Calculated properties

crystal  space group  case  theory  remark  result  observed
InGa₂Al₂Sb₅  R3m  Ge_Sb (next to 1 Al and 3 Ga), on 1 of 20 sublattice sites  DFT (PBE)  -  unit-cell parameter a 4.429 Å; unit cell dimension c 54.63 Å; average nearest-neighbor distance at the 4-coordinate dopant site 2.524 Å; ΔV_atom/V_atom -1.232 %  -
CuAu-ordered Al₀.₅Ga₀.₅N  P4̄m2  S_N, on 1 of 16 sublattice sites  DFT (PBE)  -  calculated largest eigenvalue gap in the neighborhood of the Fermi level 2.087 eV; calculated HOMO-LUMO energy gap ΔEHL 0.000 eV  -
TiNbSi₂  Immm  (100) facet, 5.4 Å thin film  PW91  -  density of states within about 0.2 eV of the Fermi energy 0.908 states/eV per atom  -
BiSbSe3  R3m  sheet, 1 layer  PBE+D3(BJ)  doubtful  E_vac − E_VBM 5.61 eV  -
ordered Sn₀.₁Si₀.₄Ge₀.₅  Cm  -  DFT (PBEsol)  -  calculated HOMO-LUMO energy gap ΔEHL 0.193 eV; calculated largest eigenvalue gap in the neighborhood of the Fermi level 0.200 eV  -
rutile CrO₂  P4₂/mnm  -  DFT (PBEsol)  -  unit-cell parameter a 4.394 Å; unit cell dimension c 2.891 Å; ρ_calc 4.998 g/cc; avg. NN distance rNN 1.884 Å; shortest interatomic distance 1.884 Å  a = 4.41, c = 2.91 Å (tetragonal), density = 4.83 g/cm³ (rutile)
VOCl  Pmmn  freestanding sheet, N = 2 layers  LDA+U  -  E_vac − E_VBM 6.93 eV  -
TiVO₄  Cmmm  (100) facet, 6.4 Å thin film  DFT (PBEsol)  -  avg. NN distance rNN 1.820 Å; slab thickness between the outermost nuclei 6.055 Å; shortest interatomic distance 1.728 Å  -